Computed values

Q: What does r2SCAN+rVV10 give for trigonal KHgRuBr6 in P312?
A: The Weiss constant θ is -15 K.

Task: estimate the DFT-r2SCAN result for trigonal NaLiTcF6 in P-31c.
Answer: Weiss constant θ 0.074 K

Q: What does r2SCAN+U give for LiPbWF8 in I-4?
A: The Weiss constant θ is -0.090 K.

Task: estimate the DFT-r2SCAN result for Gd3AlO6 in Cmc21.
Answer: Weiss constant θ -19 K

Task: estimate the r2SCAN+U result for monoclinic Rb2WF7 in C2/c.
Answer: Weiss constant θ 0.12 K

Q: What does r2SCAN+U+rVV10 give for monoclinic TiCl3 in C2/c?
A: The Weiss constant θ is -9.4 K.

Q: What does DFT-r2SCAN give for monoclinic La2PdScO6 in C2/m?
A: The Weiss constant θ is -45 K.

Task: estimate the DFT-r2SCAN result for monoclinic Sr2InRhO6 in P21/c.
Answer: Weiss constant θ 6.1 K

Task: estimate the DFT-r2SCAN result for orthorhombic Ti4VIr3 in Pmmm.
Answer: Weiss constant θ 115 K

Q: What does r2SCAN+U give for tetragonal ZrMoO4 in I41/amd?
A: The Weiss constant θ is 50 K.

Task: estimate the r2SCAN+U result for MnSc2O4 in Fd-3m.
Answer: Weiss constant θ -33 K

Q: What does r2SCAN+U give for BaBe2MnF8 in C2/m?
A: The Weiss constant θ is -0.083 K.